Computed values

Compound, System, Theory, Remark, Result
a free-standing (011) film of 8 cation layers cut from polar orthorhombic (Pca21) ZrO2, "polar axis c, at -3% biaxial strain, bare, faces named by its polarization as cut", r2SCAN+rVV10, "not checked against measurements; the film left that phase as it relaxed, and what it became depends on the search", ECN of cation layer 1 from the P+ surface 5.8; ECN of cation layer 2 from the P+ surface 6.7; ECN of cation layer 3 from the P+ surface 6.5; ECN of cation layer 4 from the P+ surface 6.6; ECN of cation layer 5 from the P+ surface 6.6; ECN of cation layer 6 from the P+ surface 6.5
freestanding (-101)-oriented monoclinic HfO2 (P21/c) thin film with a thickness of 8 cation layers, "pristine surfaces, ε_biaxial = -1.5%", r2SCAN+rVV10, not checked against measurements, "effective coordination number (ECN) in cation layer 1 from the surface, top and bottom averaged 5.2; effective coordination number (ECN) in cation layer 2 from the surface, top and bottom averaged 6.9; effective coordination number (ECN) in cation layer 3 from the surface, top and bottom averaged 6.7; effective coordination number (ECN) in cation layer 4 from the surface, top and bottom averaged 6.8"
polar o-phase (Pca21) Hf0.5Zr0.5O2 (001) film with 6 layers of metal ions and vacuum on both sides, "polar axis c, Hf and Zr in alternate planes, at +3% biaxial strain, with 1 × (OH⁻ added on the positive face and H⁺ added on the negative face) per 28 Å² cell", r2SCAN+rVV10, not checked against measurements, ECN of cation layer 1 from the P+ surface 5.4; ECN of cation layer 2 from the P+ surface 6.8; ECN of cation layer 3 from the P+ surface 6.6; ECN of cation layer 4 from the P+ surface 6.7; ECN of cation layer 5 from the P+ surface 6.0; ECN of cation layer 6 from the P+ surface 5.5